Calculated properties

AgBi8Cu7O8Se2S6 (space group Pm, no. 6) was studied in r²SCAN+rVV10, where its net magnetic moment μ equals 0.00 μ_B/atom.